First-principles data

DFT (r2SCAN) gives the (10-11) surface of Mg13Ir3 in R-3c (ending in Mg over Mg2Ir) an electron work function of 3.54 eV. CCSD(T) embedded in RPA+ predicts that Fᵢ diffusion in zincblende BN (-1 charge state) (remark: r2SCAN's barrier changed by -0.42 eV from the smaller supercell to the larger, so it may not be converged in the cell's size; r2SCAN's value in the smaller cell, where this and the later corrections are taken, differs from the larger cell's by 0.39 eV; this method missed its lab check) has a ΔE_m for three-dimensional migration of 1.15 eV. hybrid DFT (HSE06) gives a complex of interstitial H and a Si monovacancy (Hᵢ–V_Si) in β-SiC (remark: v_Si–H_i can rearrange into a lower defect; shallow levels aren't counted) a lowest stable charge state of -1 e. hybrid DFT (HSE06) predicts that the (11-22) surface of Ba3Ga2ZrO8 in P-3m1 (ending in Ga over BaO, from the bulk band edges) has an electron affinity (EA) of 0.05 eV. r²SCAN+rVV10 gives Y₃C in Immm, #71 a layer thickness d (between outermost atomic centres) of 3.31 Å, a bulk interlayer spacing of 5.66 Å and a closest interlayer contact distance of 3.86 Å. r²SCAN+rVV10 with HSE06 band edges predicts that a Si monovacancy (V_Si) in InSiTe₃ in C2/m, #12 (in the growth regime where the defect forms most readily) (remark: further charges may be stable) has a defect formation energy at the valence band maximum (q = +2) of 0.03 eV, a defect formation energy at the valence band maximum (q = 0) of 1.31 eV, a defect formation energy at the valence band maximum (q = -1) of 2.78 eV and a defect formation energy at the valence band maximum (q = -2) of 3.17 eV. hybrid DFT (HSE06) predicts that interstitial H (Hᵢ) in Cu₂MgSiSe₃S in Cm, #8 has a (+/−) thermodynamic transition level above the valence band edge of 0.99 eV and a (+/−) thermodynamic transition level below the conduction band edge of 1.23 eV. r²SCAN+U gives ZnVO₃ in C2/c, #15 an average volume per atom of 10.8 Å³/atom.